Calculated properties

* dissociation of adsorbed RuO4 into adsorbed RuO3 and O on O-precovered Ru(0001) (5.9 O atoms per nm²), slab cell with a surface area of 1.02 nm²: RPBE//rev-vdW-DF2 (remark: a bond is so stretched that an adsorbate may be little more than its pieces; an adsorbed state may be short-lived; a ligand has nearly left the adsorbed molecule; no saddle was found on the path; the top lies below the separated reactants or products) forward barrier on the proposed reaction coordinate, measured from the adsorbed reactant -0.01 eV
* reaction Hf(CH3NCH2)(N(CH3)2)3* → Hf(N(CH3)2)3* + CH3NCH2* on Hf/N-terminated HfN(100): r²SCAN+rVV10//rev-vdW-DF2 (remark: the same calculation in rev-vdW-DF2 missed its lab check; the program warned about an electronic state; no saddle, as the path falls straight to the products) forward barrier on the proposed reaction coordinate, measured from the adsorbed reactant 1.31 eV
* bond scission of adsorbed MoO2F2 that gives MoO2F* and F* on molybdenum (111): optB88-vdW//rev-vdW-DF2 (remark: the same calculation in rev-vdW-DF2 missed its lab check; no saddle, as the path falls straight to the products) forward barrier on the proposed reaction coordinate, measured from the adsorbed reactant 0.25 eV, E_max of the proposed path vs. gas-phase reactant -5.21 eV
* the reaction CHNC(CH3)NC* → CNC(CH3)NC* + H* on Rh(111): rev-vdW-DF2 (remark: this method missed its lab check; no saddle, as the path falls straight to the products) forward barrier on the proposed reaction coordinate, measured from the adsorbed reactant 0.79 eV
* SiFI2* -> SiFI* + I* on δ-Ni2Si(100) with Ni termination, in the b < a < c setting: optB88-vdW//rev-vdW-DF2 (remark: the same calculation in rev-vdW-DF2 missed its lab check; no saddle, as the path falls straight to the products) forward barrier on the proposed reaction coordinate, measured from the adsorbed reactant 0.06 eV
* the reaction Rh(CH2CHCH2)(CH2CHCH)* → Rh(CH2CHCH2)* + CH2CHCH* on Al/Rh-terminated RhAl(110): optB88-vdW//rev-vdW-DF2 (remark: the same calculation in rev-vdW-DF2 missed its lab check; no saddle, as the path falls straight to the products) forward barrier on the proposed reaction coordinate, measured from the adsorbed reactant 1.11 eV
* the reaction SiH3SiHSiH3* → SiH3SiH* + SiH3* on Co/Si-terminated CoSi2(110): optB88-vdW//rev-vdW-DF2 (remark: the same calculation in rev-vdW-DF2 missed its lab check; an adsorbate has partly split; the barrier may be far too high, as the path may not begin at the reactant's lowest pose; no saddle, as the path falls straight to the products) forward barrier on the proposed reaction coordinate, measured from the adsorbed reactant 0.51 eV
* surface reaction SiClI* → SiCl* + I* on the Si-terminated IrSi(011) surface (axes b < a < c): rev-vdW-DF2 (remark: this method missed its lab check; no saddle, as the path falls straight to the products) forward barrier on the proposed reaction coordinate, measured from the adsorbed reactant 0.33 eV
* the reaction NbH(Cp)* → NbH* + (Cp)* on Si-terminated NbSi2(10-12): RPBE//rev-vdW-DF2 (remark: no saddle, and the path may rise further) forward barrier on the proposed reaction coordinate, measured from the adsorbed reactant 2.83 eV
* reaction Ru(C6H6)(chd)* → Ru(C6H6)* + chd* on Al-terminated RuAl(100), chd: 1,3-cyclohexadiene: RPBE//rev-vdW-DF2 (remark: a lower path, on which other bonds change too, may exist; a much lower path may exist; no saddle, and the path may rise further; the reactant is unbound in this method, so this means little) forward barrier on the proposed reaction coordinate, measured from the adsorbed reactant 3.78 eV
* Al(C2H5)F2(ads) → AlF2(ads) + C2H5(ads) on mixed-terminated (Al/Co) CoAl(110): RPBE//rev-vdW-DF2 (remark: an earlier saddle may be higher; no saddle was found on the path) forward barrier on the proposed reaction coordinate, measured from the adsorbed reactant 0.48 eV, E_max of the proposed path vs. gas-phase reactant -0.45 eV
* oxygen loss from adsorbed O3 (O3* → O2* + O*) on the Ir(111) slab carrying 1.2 preadsorbed C5H4Me groups per nm², slab cell with a surface area of 1.61 nm²: r²SCAN+rVV10//rev-vdW-DF2 (remark: the same calculation in rev-vdW-DF2 missed its lab check on clean surfaces' barriers; an adsorbed state may be short-lived; it may split as it lands; no saddle, as the path falls straight to the products; the top lies below the separated reactants or products) forward barrier on the proposed reaction coordinate, measured from the adsorbed reactant -0.05 eV